formula & symmetry & functional & result \\
\hline
Na3Ga(SO4)3 & R-3 & r2SCAN & shortest S–O bond length 1.45 Å; shortest Ga–O bond length 1.95 Å; shortest Na–O bond length 2.29 Å \\
La3P2S & Immm & r2SCAN+rVV10 & shortest La–P bond length 2.97 Å; shortest La–S bond length 2.99 Å \\
C22H32S4 & P-1 & r2SCAN+rVV10 & shortest C–H bond length 1.09 Å; nearest-neighbour C–C distance 1.34 Å; shortest C–S bond length 1.74 Å \\
Sc$_3$Ag$_2$Sn & Cmmm & r2SCAN & shortest Sc–Ag bond length 2.94 Å; shortest Sc–Sn bond length 3.00 Å \\